Simulation summary

Task: estimate the transition-state theory on rev-vdW-DF2//r²SCAN+rVV10 result for tricarbonyl(trimethylenemethane)ruthenium adsorbed on a full inhibitor layer of 1,3-dimethylimidazol-2-ylidene (bound by IMe → C5H7N2* + ½ H2; 3.4 per nm²), less one molecule per cell, on bare TiN(100) slab (A = 1.78 nm² per cell) (remark: not checked against measurements; with estimated vibrations).
Answer: log10 of the rate constant of molecular desorption in s⁻¹ (150 °C) 12.4